Formula; Symmetry; System; Theory; Remark; Result
Ir₂PdIn₂Ga; No. 107; -; PBEsol; -; "density of states within about 0.4 eV of the Fermi level 0.279 states/eV per atom; shear modulus (Hill average) 51.39 GPa; Young's modulus (Hill average) 141.0 GPa; highest zone-centre vibration of the computed cell 214.7 cm⁻¹; energy of mixing from Ir2PdGa3 and Ir2PdIn3 in the P4/mmm structure 30.34 meV/atom; Poisson's ratio (Hill average) 0.372"
NbVW; No. 164; -; HISS; doubtful: it relaxed to a cell whose proportions differ from the given one's by over 8%; "density of states within about 0.4 eV of the Fermi level 0.740 states/eV per atom; shear modulus (Hill average) 70.14 GPa; Young's modulus (Hill average) 191.0 GPa; elastic constant C11 341.3 GPa; elastic constant C12 210.1 GPa; elastic constant C13 176.0 GPa"
TiMo₂GaC₂; No. 194; on the lattice of TiMo2AlC2; r2SCAN+SOC; -; density of states within about 0.4 eV of the Fermi level 0.419 states/eV per atom
Y₈Si₅C; No. 82; +2.4% biaxial strain in the (001) plane; r2SCAN; -; "density of states within about 0.4 eV of the Fermi level 0.346 states/eV per atom; energy relative to the unstrained cell 13.99 meV/atom; mean in-plane stress, positive in tension 3.765 GPa"
HfVZnGa; No. 22; -; PBEsol; -; "density of states within about 0.4 eV of the Fermi level 0.711 states/eV per atom; highest zone-centre vibration of the computed cell 253.2 cm⁻¹"
TiZrSb; I4/mmm; -; r2SCAN+SOC; -; density of states within about 0.4 eV of the Fermi level 0.866 states/eV per atom
Ba₂Ga₃Si₃In₂; No. 5; -; r2SCAN; -; density of states within about 0.4 eV of the Fermi level 0.310 states/eV per atom
SbTe₅; No. 10; -; r2SCAN-L; -; density of states within about 0.4 eV of the Fermi level 0.450 states/eV per atom